PdAu4In, (100) film, about 9 Å thick (on the ordered crystal's own axes), with Ni for the outermost Au by r2SCAN (remark: doubtful) → work function 4.30 eV
tetragonal Zr$_{4}$ZnGa (I422, #97) by r2SCAN → density of states within about 0.4 eV of the Fermi level 0.936 states/eV per atom
orthorhombic Cd$_{5}$S$_{3}$Se$_{2}$ (Immm, #71), (100) surface plane, film 5.8 angstroms in thickness by HSE06 → computed band gap 0.00 eV
tetragonal Rh$_{2}$PdSn (I4/mmm, #139) by PBEsol → lowest optical phonon at the zone centre (negative if imaginary) 134.3 cm⁻¹
orthorhombic Hf$_{2}$NiC (Cmcm, #63) by HSE06 (remark: doubtful: it includes the strain energy of another functional's geometry) → energy of formation -0.75 eV per atom
monoclinic Cd$_{3}$Zn$_{3}$Se$_{5}$Te (Cm, #8), neutral vacancy on the Cd sublattice (site 2 of 3), relative to the pure elements, supercell of 36 atoms by r2SCAN → defect formation energy 3.42 eV
Si3Ge2C3 (C2) by r2SCAN → bulk modulus 159 GPa
hexagonal Zr$_{2}$Sn (P6$_{3}$/mmc, #194), Zr-site Hf (11-fold site), substituted fraction x = 1/24 by AM05 → density of states within about 0.4 eV of the Fermi level 0.678 states/eV per atom
orthorhombic platinum(II) sulfate (Cmcm, #63) by HSE06 → volume 11.5 Å³ per atom
trigonal MgInVCl$_{6}$ (P312, #149), (11$\bar{2}$0) surface plane, film 12.6 angstroms in thickness by N12-SX → computed band gap 2.31 eV
monoclinic CdHg$_{2}$Se$_{3}$ (Cc, #9), (010) surface plane, film 6.5 angstroms in thickness by LDA → electron affinity 4.40 eV
Pd6Ge2As (P-62m) by r²SCAN+rVV10 → density of states within about 0.2 eV of the Fermi level 0.181 states/eV per atom
monoclinic Pt$_{5}$Al (C2/m, #12), Pt-site Zn (site 2 of 3), substituted fraction x = 1/30 by HSE06 → substitution energy -1.06 eV
MnFe2Al (I4/mmm), W substituting for Fe, 1 in 16 by PBEsol → lattice constant a 3.989 Å, lattice constant c 5.628 Å, mean distance from the doped site to its 8 nearest neighbours 2.506 Å, change in volume per atom 2.249 %
monoclinic ZrMoSe$_{4}$ (Cm, #8), atomically thin sheet, layer count 1 by HSE06+D3(BJ) (remark: doubtful: it includes the strain energy of another functional's geometry) → energy of formation -0.83 eV per atom
monoclinic ZrTi$_{4}$Ir (C2/m, #12), (100) surface plane, film 4.0 angstroms in thickness by BEEF-vdW → computed band gap 0.00 eV
tetragonal V$_{8}$Mo (I4/mmm, #139), (101) surface plane, film 11.3 angstroms in thickness by HSE06 (remark: doubtful: it includes the strain energy of another functional's geometry) → surface energy 2.71 J/m²
orthorhombic Hf$_{2}$TaMoSi$_{2}$ (Pmn2$_{1}$, #31) by PBEsol → lowest optical phonon at the zone centre (negative if imaginary) 95.70 cm⁻¹
ZrTiCoPd, (110) film, about 8 Å thick (on the ordered crystal's own axes) by r2SCAN → density of states within about 0.2 eV of the Fermi level 0.834 states/eV per atom
rhombohedral Au$_{3}$InSnBi (R3, #146), neutral interstitial H atom, 24-atom simulation cell by PBEsol → density of states within about 0.4 eV of the Fermi level 0.398 states/eV per atom
monoclinic TiVO$_{4}$ (P2$_{1}$/m, #11) by SevenNet-l3i5 (machine-learned potential) → bulk modulus 78 GPa
tetragonal AgCuPS$_{4}$ (I$\bar{4}$, #82), neutral S-on-Ag antisite defect, 35-atom simulation cell by HSE06 → density of states within about 0.4 eV of the Fermi level 0.419 states/eV per atom
cubic HfMnIrRh (F$\bar{4}$3m, #216) by PBEsol → lattice constant a 6.262 Å, density 14.29 g/cm³, mean distance to the nearest neighbour 2.712 Å, shortest distance between two atoms 2.712 Å
monoclinic ZrVO$_{4}$ (C2/m, #12), O-site F (site 2 of 4), doped with 4.17% fluorine by PBEsol → computed gap between filled and empty levels 0.000 eV